## sinoite (disilicon dinitride oxide), vacancy–F complex (V<sub>N</sub>–F<sub>O</sub>), charge -1, spin 1/2, about C1 symmetry, nucleus: Si with 1 O at 1.66 Å, 2 N at 1.78 to 1.81 Å and 1 Si at 2.52 Å, 3.01 Å from the atom with the most spin
hybrid DFT (HSE06) results
remark: the isotropic part lacks core polarization
²⁹Si HFC A<sub>xx</sub> (principal value of smallest magnitude): 7.93 MHz
²⁹Si A-tensor principal component of second-largest magnitude: 34.7 MHz
largest-magnitude principal value of the ²⁹Si hyperfine tensor: 38.4 MHz

## silicon, H–Ag complex (H<sub>i</sub>–Ag<sub>Si</sub>), charge -1, spin 1/2, about Cs symmetry, nucleus: Si with 4 Si at 2.36 to 2.37 Å, 2.36 Å from the atom with the most spin, mean of 2 alike
hybrid DFT (HSE06) results
remark: not fully relaxed; the isotropic part lacks core polarization
²⁹Si HFC A<sub>xx</sub> (principal value of smallest magnitude): -13.0 MHz
²⁹Si A-tensor principal component of second-largest magnitude: -14.5 MHz
largest-magnitude principal value of the ²⁹Si hyperfine tensor: -24.9 MHz

## β-silicon carbide, vacancy–O complex (V<sub>Si</sub>–O<sub>C</sub>), 3C polytype, charge +1, spin 3/2, about C3v symmetry, nucleus: Si with 4 C at 1.88 to 1.89 Å, 4.6 Å from the atom with the most spin, mean of 3 alike
hybrid DFT (HSE06) results
remark: a state with opposed spins is lower; not HSE06's ground state; the isotropic part lacks core polarization
²⁹Si HFC A<sub>xx</sub> (principal value of smallest magnitude): -1.54 MHz
²⁹Si A-tensor principal component of second-largest magnitude: -1.61 MHz
largest-magnitude principal value of the ²⁹Si hyperfine tensor: -2.94 MHz

## alpha-quartz silica (space group P3<sub>2</sub>21, No. 154), O–H complex (O<sub>i</sub>–H<sub>i</sub>), charge 0, spin 1/2, about C1 symmetry, nucleus: Si with 4 O at 1.60 to 1.64 Å, 2.68 Å from the atom with the most spin
hybrid DFT (HSE06) results
remark: the isotropic part lacks core polarization
²⁹Si HFC A<sub>xx</sub> (principal value of smallest magnitude): 4.39 MHz
²⁹Si A-tensor principal component of second-largest magnitude: 6.52 MHz
largest-magnitude principal value of the ²⁹Si hyperfine tensor: 6.89 MHz

## β-silicon nitride (space group P6<sub>3</sub>/m, No. 176), vacancy–Al complex (V<sub>N</sub>–Al<sub>Si</sub>), charge -1, spin 1/2, on the N site with 3 Si at a mean 1.73 Å, about Cs symmetry, nucleus: Si with 3 N at 1.75 to 1.76 Å, 3.02 Å from the atom with the most spin
hybrid DFT (HSE06) results
remark: the isotropic part lacks core polarization
²⁹Si HFC A<sub>xx</sub> (principal value of smallest magnitude): -537 MHz
²⁹Si A-tensor principal component of second-largest magnitude: -542 MHz
largest-magnitude principal value of the ²⁹Si hyperfine tensor: -633 MHz